Simulation summary

Task: estimate the GGA-PBE result for PdPt₃Ge₄ (#6).
Answer: minimum distance from Ge to its nearest neighbors 2.507 angstrom and maximum first-shell Ge–neighbour separation r_max 2.697 angstrom